{"formula": "Cu₂ZnSnSeS₃", "sg": "P1", "case": "free holes", "xc": "r2SCAN + SOC", "remark": "The undoped crystal's own electrons and holes change the coefficient by 10 μV/K or more up to 10¹⁹ per cm³ at 600 K and up to 10¹⁹ at 900 K, and the second set's often at heavier doping and lower temperature too. Those values, of which some even have their sign reversed, hang on the gap, and on giving electrons and holes the same relaxation time. r2SCAN usually makes a gap too narrow. HSE06 gives these bands a gap of 1.16 eV", "Seebeck coefficient at 900 K (doping 1e+18 per cm³) [μV/K]": -111, "Seebeck coefficient at 900 K (doping 1e+19 per cm³) [μV/K]": 161, "Seebeck coefficient at 900 K (doping 1e+20 per cm³) [μV/K]": 340, "Seebeck coefficient at 900 K (doping 1e+21 per cm³) [μV/K]": 170}
{"formula": "Ca₄P₂Te", "sg": "I4̄2d", "case": "electrons in the conduction band", "xc": "r2SCAN + SOC", "Seebeck coefficient at 900 K (doping 1e+18 per cm³) [μV/K]": -828, "Seebeck coefficient at 900 K (doping 1e+19 per cm³) [μV/K]": -629, "Seebeck coefficient at 900 K (doping 1e+20 per cm³) [μV/K]": -431, "Seebeck coefficient at 900 K (doping 1e+21 per cm³) [μV/K]": -236}
{"formula": "K2S", "sg": "Fm-3m", "case": "holes", "xc": "HSE06 + SOC", "remark": "The holes are so heavy that they may hop rather than move in bands, which the calculation assumes", "Seebeck coefficient at 900 K (doping 1e+18 per cm³) [μV/K]": 960, "Seebeck coefficient at 900 K (doping 1e+19 per cm³) [μV/K]": 762, "Seebeck coefficient at 900 K (doping 1e+20 per cm³) [μV/K]": 564, "Seebeck coefficient at 900 K (doping 1e+21 per cm³) [μV/K]": 364}
{"formula": "MgZnTe₂", "sg": "R3m", "case": "free holes", "xc": "r2SCAN + SOC", "Seebeck coefficient at 900 K (doping 1e+18 per cm³) [μV/K]": 653, "Seebeck coefficient at 900 K (doping 1e+19 per cm³) [μV/K]": 455, "Seebeck coefficient at 900 K (doping 1e+20 per cm³) [μV/K]": 264, "Seebeck coefficient at 900 K (doping 1e+21 per cm³) [μV/K]": 106}
{"formula": "Ba5TeS4", "sg": "C2/m", "case": "electrons", "xc": "HSE06 + SOC", "Seebeck coefficient at 900 K (doping 1e+18 per cm³) [μV/K]": -640, "Seebeck coefficient at 900 K (doping 1e+19 per cm³) [μV/K]": -442, "Seebeck coefficient at 900 K (doping 1e+20 per cm³) [μV/K]": -248, "Seebeck coefficient at 900 K (doping 1e+21 per cm³) [μV/K]": -80}
{"formula": "SrMg₂CrN₄", "sg": "Pmn2₁", "case": "free holes", "xc": "HSE06 + SOC", "Seebeck coefficient at 900 K (doping 1e+18 per cm³) [μV/K]": 795, "Seebeck coefficient at 900 K (doping 1e+19 per cm³) [μV/K]": 597, "Seebeck coefficient at 900 K (doping 1e+20 per cm³) [μV/K]": 400, "Seebeck coefficient at 900 K (doping 1e+21 per cm³) [μV/K]": 215}
{"formula": "Cs₃PdH₅", "sg": "P4/mbm", "case": "free holes", "xc": "HSE06 + SOC", "Seebeck coefficient at 900 K (doping 1e+18 per cm³) [μV/K]": 605, "Seebeck coefficient at 900 K (doping 1e+19 per cm³) [μV/K]": 408, "Seebeck coefficient at 900 K (doping 1e+20 per cm³) [μV/K]": 219, "Seebeck coefficient at 900 K (doping 1e+21 per cm³) [μV/K]": 81}
{"formula": "Al(TeO₃)F", "sg": "P2₁/c", "case": "electrons in the conduction band", "xc": "HSE06 + SOC", "Seebeck coefficient at 900 K (doping 1e+18 per cm³) [μV/K]": -781, "Seebeck coefficient at 900 K (doping 1e+19 per cm³) [μV/K]": -583, "Seebeck coefficient at 900 K (doping 1e+20 per cm³) [μV/K]": -385, "Seebeck coefficient at 900 K (doping 1e+21 per cm³) [μV/K]": -190}
{"formula": "rhombohedral As₂Te₃", "case": "free holes", "xc": "HSE06 + SOC", "Seebeck coefficient at 900 K (doping 1e+18 per cm³) [μV/K]": -62, "Seebeck coefficient at 900 K (doping 1e+19 per cm³) [μV/K]": 110, "Seebeck coefficient at 900 K (doping 1e+20 per cm³) [μV/K]": 252, "Seebeck coefficient at 900 K (doping 1e+21 per cm³) [μV/K]": 122}
{"formula": "Li₇Sn₂", "sg": "Cmmm", "case": "electrons in the conduction band", "xc": "HSE06 + SOC", "Seebeck coefficient at 900 K (doping 1e+18 per cm³) [μV/K]": -12, "Seebeck coefficient at 900 K (doping 1e+19 per cm³) [μV/K]": -12, "Seebeck coefficient at 900 K (doping 1e+20 per cm³) [μV/K]": -12, "Seebeck coefficient at 900 K (doping 1e+21 per cm³) [μV/K]": -7}
{"formula": "Ca3Al2P4", "sg": "C2/c", "case": "holes", "xc": "HSE06 + SOC", "Seebeck coefficient at 900 K (doping 1e+18 per cm³) [μV/K]": 558, "Seebeck coefficient at 900 K (doping 1e+19 per cm³) [μV/K]": 361, "Seebeck coefficient at 900 K (doping 1e+20 per cm³) [μV/K]": 180, "Seebeck coefficient at 900 K (doping 1e+21 per cm³) [μV/K]": 67}
{"formula": "SrCaZnP₂", "sg": "Cmc2₁", "case": "free holes", "xc": "r2SCAN + SOC", "remark": "The undoped crystal's own electrons and holes change the coefficient by 10 μV/K or more up to 10¹⁸ per cm³ at 600 K and up to 10¹⁹ at 900 K, and the second set's often at heavier doping and lower temperature too. Those values hang on the gap, and on giving electrons and holes the same relaxation time. r2SCAN usually makes a gap too narrow. HSE06 gives these bands a gap of 0.99 eV", "Seebeck coefficient at 900 K (doping 1e+18 per cm³) [μV/K]": 105, "Seebeck coefficient at 900 K (doping 1e+19 per cm³) [μV/K]": 349, "Seebeck coefficient at 900 K (doping 1e+20 per cm³) [μV/K]": 208, "Seebeck coefficient at 900 K (doping 1e+21 per cm³) [μV/K]": 82}
{"formula": "Nb₂Se₉", "sg": "P1̄", "case": "electrons in the conduction band", "xc": "r2SCAN + SOC", "remark": "The undoped crystal's own electrons and holes change the coefficient by 10 μV/K or more up to 10¹⁹ per cm³ at 900 K, and the second set's often at heavier doping and lower temperature too. Those values hang on the gap, and on giving electrons and holes the same relaxation time. r2SCAN usually makes a gap too narrow. HSE06 gives these bands a gap of 1.48 eV", "Seebeck coefficient at 900 K (doping 1e+18 per cm³) [μV/K]": -444, "Seebeck coefficient at 900 K (doping 1e+19 per cm³) [μV/K]": -507, "Seebeck coefficient at 900 K (doping 1e+20 per cm³) [μV/K]": -335, "Seebeck coefficient at 900 K (doping 1e+21 per cm³) [μV/K]": -136}
{"formula": "Sb₃AsTe₆", "sg": "P2₁/m", "case": "free holes", "xc": "r2SCAN + SOC", "remark": "The undoped crystal's own electrons and holes change the coefficient by 10 μV/K or more up to 10¹⁹ per cm³ at 300 K, up to 10²⁰ at 600 K and up to 10²⁰ at 900 K, and the second set's often at heavier doping and lower temperature too. Those values, of which some even have their sign reversed, hang on the gap, and on giving electrons and holes the same relaxation time. r2SCAN usually makes a gap too narrow. HSE06 gives these bands a gap of 0.28 eV", "Seebeck coefficient at 900 K (doping 1e+18 per cm³) [μV/K]": -89, "Seebeck coefficient at 900 K (doping 1e+19 per cm³) [μV/K]": -79, "Seebeck coefficient at 900 K (doping 1e+20 per cm³) [μV/K]": 38, "Seebeck coefficient at 900 K (doping 1e+21 per cm³) [μV/K]": 96}
{"formula": "Y₂Cu₂O₂SeS", "sg": "P4mm", "case": "free holes", "xc": "HSE06 + SOC", "Seebeck coefficient at 900 K (doping 1e+18 per cm³) [μV/K]": 738, "Seebeck coefficient at 900 K (doping 1e+19 per cm³) [μV/K]": 540, "Seebeck coefficient at 900 K (doping 1e+20 per cm³) [μV/K]": 344, "Seebeck coefficient at 900 K (doping 1e+21 per cm³) [μV/K]": 160}
{"formula": "RhSnTe", "sg": "P2₁/c", "case": "free holes", "xc": "HSE06 + SOC", "Seebeck coefficient at 900 K (doping 1e+18 per cm³) [μV/K]": 86, "Seebeck coefficient at 900 K (doping 1e+19 per cm³) [μV/K]": 310, "Seebeck coefficient at 900 K (doping 1e+20 per cm³) [μV/K]": 271, "Seebeck coefficient at 900 K (doping 1e+21 per cm³) [μV/K]": 117}